Calculations on the gas-phase oxidative addition Ru(C2H5)Cp(CO) + SiH2Cl2 → RuH(SiHCl2)(C2H5)Cp(CO) with r2SCAN-D4//ωB97X-D3(BJ) (remark: the same calculation in ωB97M-V missed its lab check on transition metals' reaction enthalpies; the bond is only partly broken in the product) yield a reaction enthalpy at 298 K of -124.7 kJ/mol.

With RPBE//PBE0-D3(BJ), we obtain for the gas-phase reaction CH2CHCHO → CH2CHCO + H a reaction enthalpy at 298 K of 334.5 kJ/mol.

Calculations on the gas-phase reaction SiH3(CH2SiMe3) → SiH2 + SiMe4 with CCSD(T)//PBE0-D3(BJ) yield a reaction enthalpy at 298 K of 231.6 kJ/mol.

With r2SCAN-D4//ωB97X-D3(BJ), we obtain for the protolytic elimination of HCl from SnCl$_{4}$ + CH$_{3}$OH to form Sn(CH$_{3}$O)Cl$_{3}$ in the gas phase a reaction enthalpy at 298 K of 47.9 kJ/mol.

Calculations on the gas-phase reaction InMe2(OiPr) → InMe2(OH) + propene with r2SCAN-D4//PBE0-D3(BJ) (remark: not checked against measurements) yield a reaction enthalpy at 298 K of 63.1 kJ/mol.

With optB88-vdW//PBE0-D3(BJ), we obtain for the gas-phase reaction RuH2(PF3)4 → RuH2(PF3)3 + PF3 (remark: the same calculation in ωB97M-V missed its lab check) a reaction enthalpy at 298 K of 166.6 kJ/mol.

With CCSD(T)//PBE0-D3(BJ), we obtain for the gas-phase reaction Ru(MeCp)(dmpd) + H2 → Ru(dmpd)H + MeCpH (dmpd: 2,4-dimethylpentadienyl) (remark: not checked against measurements) a reaction enthalpy at 298 K of 312.0 kJ/mol.

Calculations on the gas-phase oxidative addition Ir(acac)(cod) + HCl → IrH(acac)(cod)Cl (acac: acetylacetonate, cod: 1,5-cyclooctadiene) with ωB97M-V//ωB97X-D3(BJ) (remark: this method missed its lab check on transition metals' reaction enthalpies) yield a reaction enthalpy at 298 K of -61.0 kJ/mol, a Gibbs energy of reaction at 100 °C and 1 bar of -4.5 kJ/mol, a Gibbs energy of reaction at 200 °C and 1 bar of 10.9 kJ/mol, a Gibbs energy of reaction at 300 °C and 1 bar of 26.2 kJ/mol and a Gibbs energy of reaction at 400 °C and 1 bar of 41.5 kJ/mol.

Calculations on the gas-phase reaction Te(iPr)2 + NH3 → Te(iPr)(NH2) + C3H8 with PBE0-D3(BJ) (remark: not checked against measurements) yield a reaction enthalpy at 298 K of 22.6 kJ/mol and a reaction entropy at 298 K and 1 bar of 27 J/(mol K).

With PBE0-D3(BJ)//ωB97X-D3(BJ), we obtain for the gas-phase oxidative addition NbCp(CO)3 + H2 → NbH2Cp(CO)3 (remark: the same calculation in ωB97M-V missed its lab check on transition metals' reaction enthalpies) a reaction enthalpy at 298 K of -80.2 kJ/mol.

With rev-vdW-DF2//PBE0-D3(BJ), we obtain for the gas-phase reaction SiBr3Cl → SiBr2Cl + Br a reaction enthalpy at 298 K of 350.5 kJ/mol.

With ωB97M-V//ωB97X-D3(BJ), we obtain for the gas-phase ligand exchange PtCl2(CO)2 + BH3 → PtHCl(CO)2 + BH2Cl (remark: not checked against measurements) a reaction enthalpy at 298 K of -80.7 kJ/mol, a Gibbs energy of reaction at 100 °C and 1 bar of -91.1 kJ/mol, a Gibbs energy of reaction at 200 °C and 1 bar of -93.9 kJ/mol, a Gibbs energy of reaction at 300 °C and 1 bar of -96.7 kJ/mol and a Gibbs energy of reaction at 400 °C and 1 bar of -99.4 kJ/mol.

Calculations on the gas-phase reaction Ru(C2H5)Cp(CO)2 + SiCl(OSiH3)3 → RuCpCl(CO)2 + Si(OSiH3)3(CH2CH3) (second reactant: a molecular model of a chloride; surface modeled: silica) with PW6B95-D3(BJ)//ωB97X-D3(BJ) (remark: not checked against measurements) yield a reaction enthalpy at 298 K of -4.4 kJ/mol.

Calculations on the gas-phase protolysis BCl3 + N2H4 → BCl2NHNH2 + HCl with ωB97M-V//ωB97X-D3(BJ) yield a reaction enthalpy at 298 K of -63.9 kJ/mol, a Gibbs energy of reaction at 100 °C and 1 bar of -60.7 kJ/mol, a Gibbs energy of reaction at 200 °C and 1 bar of -60.0 kJ/mol, a Gibbs energy of reaction at 300 °C and 1 bar of -59.5 kJ/mol and a Gibbs energy of reaction at 400 °C and 1 bar of -59.2 kJ/mol.

With r2SCAN-D4//ωB97X-D3(BJ), we obtain for the gas-phase reaction MoO2Br2 + Si(OH)(OSiH3)3 → MoO2(OSi(OSiH3)3)Br + HBr (second reactant: a molecular model of a lone silanol; surface modeled: silica) (remark: not checked against measurements) a reaction enthalpy at 298 K of 5.3 kJ/mol.

With ωB97M-V//PBE0-D3(BJ), we obtain for the gas-phase reaction Bi(OEt)3 → BiH(OEt)2 + MeCHO (remark: not checked against measurements) a reaction enthalpy at 298 K of 103.2 kJ/mol, a Gibbs energy of reaction at 298 K and 1 bar of 51 kJ/mol, a Gibbs energy of reaction at 500 K and 1 bar of 14 kJ/mol and a Gibbs energy of reaction at 700 K and 1 bar of -24 kJ/mol.

Calculations on the reaction Al(CH$_{3}$)$_{2}$Cl(g) + SiH$_{2}$Cl$_{2}$(g) → Al(SiHCl$_{2}$)(CH$_{3}$)Cl(g) + CH$_{4}$(g) with CCSD(T)//ωB97X-D3(BJ) (remark: not checked against measurements) yield a reaction enthalpy at 298 K of 2.6 kJ/mol.

With ωB97M-V//PBE0-D3(BJ), we obtain for the gas-phase reaction Mo(OiPr)5 → MoH(OiPr)4 + Me2CO (remark: not checked against measurements) a reaction enthalpy at 298 K of 159.5 kJ/mol, a Gibbs energy of reaction at 298 K and 1 bar of 100 kJ/mol, a Gibbs energy of reaction at 500 K and 1 bar of 59 kJ/mol and a Gibbs energy of reaction at 700 K and 1 bar of 18 kJ/mol.

With r2SCAN-D4//ωB97X-D3(BJ), we obtain for the gas-phase reaction HN(CH3)2 + Si(O)(OSiH3)3 → CH3NHCH2 + Si(OH)(OSiH3)3 (second reactant: a molecular model of a non-bridging oxygen, which is an Si-O radical; surface modeled: silica) (remark: not checked against measurements) a reaction enthalpy at 298 K of -124.8 kJ/mol.

With ωB97M(2)//PBE0-D3(BJ), we obtain for the gas-phase reaction Rh(C2H4)2(acac) → Rh(C2H4)2 + acac (acac: acetylacetonate) (remark: not checked against measurements) a reaction enthalpy at 298 K of 390.9 kJ/mol.

Calculations on the gas-phase reaction Al(tBu)3 → AlH(tBu)2 + Me2C=CH2 with PBE0-D3(BJ) (remark: not checked against measurements) yield a reaction enthalpy at 298 K of 89.3 kJ/mol and a reaction entropy at 298 K and 1 bar of 201 J/(mol K).

Calculations on the gas-phase reaction SiH2F2 → SiF2 + H2 with RPBE//PBE0-D3(BJ) (remark: not checked against measurements) yield a reaction enthalpy at 298 K of 115.2 kJ/mol.

With ωB97M(2)//PBE0-D3(BJ), we obtain for the gas-phase reaction Sc(iPr-amd)3 + H2O → Sc(OH)(iPr-amd)2 + HiPr-amd (iPr-amd: N,N'-diisopropylacetamidinato) (remark: not checked against measurements) a reaction enthalpy at 298 K of 33.7 kJ/mol.

With ωB97M(2)//PBE0-D3(BJ), we obtain for the gas-phase reaction In(OiPr)3 + HF → InF(OiPr)2 + iPrOH (remark: not checked against measurements) a reaction enthalpy at 298 K of -20.9 kJ/mol.